DFT results

When an O atom (bonded to 2 In, 1 Ga and 1 Zn; 3.38 Å from the defect) at an O vacancy (charge 0; the missing O was bonded to 3 In; nearest metals In at 1.7 Å, In at 2.1 Å, In at 2.4 Å, Ga at 2.9 Å and Ga at 3.5 Å) in amorphous phase of InGaZnO$_4$ (3 K/ps quench) is calculated with LAK on r²SCAN geometries (remark: such values missed their lab check; a learned potential made the glass), the ¹⁷O C_Q is -1.67 MHz.